Calculations on BaPa2F11 (Ibam) with DFT (r2SCAN) yield a density of states at the Fermi energy including spin-orbit interaction of 0.58 per eV per atom. Calculations on Fr5InCl6 (C2/m) with r2SCAN+rVV10 yield an In-site Vzz of 0.58 ×10²¹ V/m², an asymmetry parameter of the electric field gradient at In of 0.14, a magnitude of e²qQ/h at the In site of 10.7 MHz and a highest ν_NQR(In) of 1.79 MHz. With DFT (r2SCAN), we obtain for Zr2Rh5Sb (Pbam) a DOS at EF of 0.046 per eV per atom. With r2SCAN+SOC, we obtain for C8H10Li4O13 (C2221) a spin splitting of the valence band of 0.00 meV and a CB spin splitting of 0.00 meV. With DFT (r2SCAN), we obtain for NdCr2Si2 (I4/mmm) an elastic stiffness constant C11 of 158 GPa, an elastic stiffness constant C12 of 67.6 GPa, an elastic stiffness constant C13 of 55.8 GPa, an elastic stiffness constant C33 of 200 GPa, an elastic stiffness constant C44 of 90.1 GPa and an elastic stiffness constant C66 of 73.8 GPa. With r2SCAN+rVV10, we obtain for CaPb2Sn3Te6 (C2/m) a number of electrons in occupied 5s states per Te atom of 1.8, a tellurium 5s band centre (filled states only, valence band top at zero) of -11.11 eV, a number of electrons in occupied 5p states per Te atom of 4.5 and a tellurium 5p band centre (filled states only, valence band top at zero) of -2.46 eV. Calculations on Hf6PtIn2 (P-62m) with DFT (r2SCAN) yield a closest Hf–Pt contact distance of 2.69 Å and a closest Hf–In contact distance of 3.02 Å. With DFT (r2SCAN), we obtain for Zr3TiRh2 (P4mm) a Zr 4d partial density of states at the Fermi level per eV per Zr atom of 0.55, a Ti 3d partial density of states at the Fermi level per eV per Ti atom of 0.74 and a Rh 4d partial density of states at the Fermi level per eV per Rh atom of 0.55. Calculations on Mg3CuSi2 (Pnma) with DFT (r2SCAN) yield a dip position in the reflection spectrum of 440 nm and a R at the reflectance dip of 49 %. Calculations on LaPtTl (P-62m) with DFT (r2SCAN) yield an unscreened Drude ħω_p of 3.19 eV, an unscreened plasma energy (minimum over polarisation directions) of 2.80 eV, an energy of the lowest plasmon mode of 11.23 eV, a plasmonic quality factor −ε1/ε2 at 633 nm of 0.34, a solar absorptivity of the opaque material of 44 % and a visible light transmittance of a 10 nm film of 28 %. Calculations on diarsenic pentaselenide (Fdd2) with r2SCAN+rVV10 yield an energy separation ΔE to the next valence band of 0.00 eV. With DFT (r2SCAN), we obtain for CsKGeF6 (P312) a me* of 0.62 mₑ. With r2SCAN+rVV10, we obtain for Bi2AuF12 (P-1) a band gap pressure coefficient of -58.8 meV/GPa, a calculated volumetric deformation potential of the energy gap of 1.09 eV, a calculated direct band gap deformation potential ∂Eg,dir/∂ln V of 0.89 eV, a volume dependence of the magnetic moment, ∂ln m/∂ln V of -0.20 and an inverse volume compressibility of 18.6 GPa. With r2SCAN+rVV10, we obtain for HfInBi2 (R-3m) an unscreened Drude ħω_p of 5.90 eV, an unscreened plasma energy (minimum over polarisation directions) of 1.33 eV, an energy of the lowest plasmon mode of 14.25 eV, a plasmonic quality factor −ε1/ε2 at 633 nm of 0.23, a solar absorptivity of the opaque material of 35 % and a visible light transmittance of a 10 nm film of 19 %. Calculations on TaNb6W (P4/mmm) with DFT (r2SCAN) yield a Ta-site Vzz of 0.05 ×10²¹ V/m², an asymmetry parameter of the electric field gradient at Ta of 0.00, a magnitude of e²qQ/h at the Ta site of 4.19 MHz and a highest ν_NQR(Ta) of 0.898 MHz. Calculations on LaYTe6 (Amm2) with r2SCAN+rVV10 yield a color coordinate L* of 74, a CIELAB red-green coordinate a* of 15, a CIE b* of 18 and a C* value in CIELAB color space of 24. With DFT (r2SCAN), we obtain for Ba4AgTa3O12 (Im-3m) a K0 of 144 GPa. With DFT (r2SCAN), we obtain for Ca3NiPd (P21/m) a Ca 3d partial density of states at the Fermi level per eV per Ca atom of 0.32, a Ni 3d partial density of states at the Fermi level per eV per Ni atom of 0.62 and a Pd 4d partial density of states at the Fermi level per eV per Pd atom of 0.055. With DFT (r2SCAN), we obtain for Sr2In7 (P-3m1) a number of electrons in occupied 5s states per In atom of 1.2, a mean energy of the filled indium 5s states measured from the Fermi level of -5.35 eV, a number of electrons in occupied 5p states per In atom of 2.2 and a mean energy of the filled indium 5p states measured from the Fermi level of -2.81 eV. With DFT (r2SCAN), we obtain for Y8CSe4S3 (R-3m) an elastic stiffness constant C11 of 164 GPa, an elastic stiffness constant C12 of 44.2 GPa, an elastic stiffness constant C13 of 61.1 GPa, an elastic stiffness constant C33 of 149 GPa, an elastic stiffness constant C44 of 71.2 GPa and an elastic stiffness constant C14 of -22.5 GPa. With r2SCAN+rVV10, we obtain for RbNbSBr4 (C2) a hole effective mass along the b axis of 1.4 mₑ, a hole mass 2° off [10−1] of 3.3 mₑ and a mh* (23° from c*) of 7.4 mₑ. With DFT (r2SCAN), we obtain for Tl2TmF5 (Immm) (remark: 4f levels left out) an energy above the ground-state hull of 41 meV per atom, a crystal density of 7.04 g/cc and a formation energy per atom including spin-orbit coupling of -3.150 eV atom⁻¹. With r2SCAN+rVV10 shifted to the HSE06 gap, we obtain for C7H10FN3O3S (P-1) a RI at 589 nm (vibration direction 29° from b) of 1.58, a refractive index at 589 nm at 38° to the c axis of 1.74 and a refractive index at 589 nm in a direction 8° from the a axis of 1.79. With r2SCAN+rVV10, we obtain for Ba2RhP (Amm2) an imaginary part of the dielectric constant due to interband transitions at 0.5 eV of 13, an imaginary part of the dielectric constant due to interband transitions at 0.75 eV of 7.4, an imaginary part of the dielectric constant due to interband transitions at 1 eV of 5.7, an imaginary part of the dielectric constant due to interband transitions at 1.25 eV of 9.7, an imaginary part of the dielectric constant due to interband transitions at 1.5 eV of 19 and an imaginary part of the dielectric constant due to interband transitions at 2 eV of 13.